{"compound": "CaAg4Sb2", "space_group": "R-3m", "method": "DFT (PBE)", "density of states within about 0.2 eV of the Fermi level [states/eV per atom]": 0.156}
{"compound": "FeCoB2", "space_group": "P2_1/m", "system": "+2% uniaxial deformation along [100]", "method": "DFT-LDA", "density of states within about 0.2 eV of the Fermi level [states/eV per atom]": 0.637, "spin polarisation near the Fermi level [%]": -68.48, "largest spin moment on one atom [μB]": 1.208}
{"compound": "Ru4Co", "space_group": "P-3m1", "method": "DFT (PBE)", "density of states within about 0.2 eV of the Fermi level [states/eV per atom]": 0.932, "spin polarisation near the Fermi level [%]": -11.06, "largest spin moment on one atom [μB]": 1.507}
{"compound": "HfSnS4", "space_group": "P-4m2", "method": "DFT-LDA", "remark": "doubtful", "density of states within about 0.2 eV of the Fermi level [states/eV per atom]": 0.128}